First-principles data

Crystal & Symmetry & System & Method & Calculated electronic band gap [eV] & experiment \\
\hline
Zr3PtS6Se2 & R-3m, no. 166 & under uniaxial strain of +1.6% in the [0001] direction, other dimensions fixed & DFT-HSE06 & 1.1 & - \\
B1 RbF & - & -1% axial strain in the [110] direction & HSEsol & 7.6 & unstrained RbF (rock salt, Fm-3m): band gap = 10.3 eV (mostly low-temperature values) \\
Pt4MoV & Pmmm, no. 47 & - & v2-sregTM & 0.0 & - \\
In4Au9 & P-43m, no. 215 & - & DFT-r2SCAN & 0.0 & - \\